First-principles data

Au₂Cu (space group No. 12), lattice fixed to that of PdAu₂
functional: GGA-PBEsol
DOS near EF (about ±0.2 eV): 0.289 states/eV per atom

CHfN₂Zr₂ (space group No. 71)
functional: GAM
DOS near EF (about ±0.2 eV): 0.270 states/eV per atom

Hf2Pb (space group I4/mmm)
functional: r²SCAN
DOS near EF (about ±0.2 eV): 0.437 states/eV per atom
Fermi velocity averaged over the Fermi surface: 3.837 10⁵ m/s

Mo₂Ru (space group No. 139)
functional: WC+SOC
DOS near EF (about ±0.2 eV): 1.252 states/eV per atom
Fermi velocity averaged over the Fermi surface: 4.057 10⁵ m/s

FeGe₃La (space group No. 107), -1.5% (001) biaxial strain
functional: r2SCAN+SOC
DOS near EF (about ±0.2 eV): 0.466 states/eV per atom
strain energy: 5.377 meV per atom
mean biaxial stress (tension positive): -3.181 GPa

Al₂CNSc₄ (space group No. 164), lattice fixed to that of Sc₄Ga₂CN
functional: HSE
DOS near EF (about ±0.2 eV): 0.348 states/eV per atom

Hf2Si (space group I4/mcm), -2% uniaxial strain along [110]
functional: TM
DOS near EF (about ±0.2 eV): 0.411 states/eV per atom
strain energy: 6.056 meV per atom
stress along the uniaxial loading direction (positive for tension): -5.239 GPa

CsRbAuF6 (space group Cm), +2% biaxial strain in the (010) plane
functional: r²SCAN
remark: doubtful: the average over energy may be far from the value at the Fermi level itself, and can even change the other way
DOS near EF (about ±0.2 eV): 0.601 states/eV per atom

YCuGe (space group P63mc), on the lattice of YAuGe
functional: HSE
DOS near EF (about ±0.2 eV): 0.100 states/eV per atom

TaMo3Ni2 (space group Fmm2)
functional: BEEF-vdW
DOS near EF (about ±0.2 eV): 1.047 states/eV per atom

As₄Sr₃Tl₂ (space group No. 12)
functional: TASK
DOS near EF (about ±0.2 eV): 0.078 states/eV per atom

IrPt (space group No. 141)
functional: LAK
DOS near EF (about ±0.2 eV): 1.142 states/eV per atom
Fermi velocity averaged over the Fermi surface: 4.438 10⁵ m/s

AuLaMgPt (space group No. 160)
functional: LDA
DOS near EF (about ±0.2 eV): 0.474 states/eV per atom
Fermi velocity averaged over the Fermi surface: 5.713 10⁵ m/s

ordered WSi₀.₅Ge₀.₅ (space group No. 65)
functional: WC
DOS near EF (about ±0.2 eV): 0.675 states/eV per atom
Fermi velocity averaged over the Fermi surface: 6.489 10⁵ m/s

Al₂Co₃V (space group No. 123), under uniaxial strain of -2.4% in the [001] direction
functional: GGA-PBEsol
DOS near EF (about ±0.2 eV): 0.802 states/eV per atom
spin polarization ratio near the Fermi energy: 67.15 %
maximum local spin moment: 0.678 μB
strain energy: 3.577 meV per atom
stress along the uniaxial loading direction (positive for tension): -3.698 GPa

CGe₂Si₂Zr (space group No. 44), -3% (100) biaxial strain
functional: r²SCAN
DOS near EF (about ±0.2 eV): 0.307 states/eV per atom
mean biaxial stress (tension positive): -4.757 GPa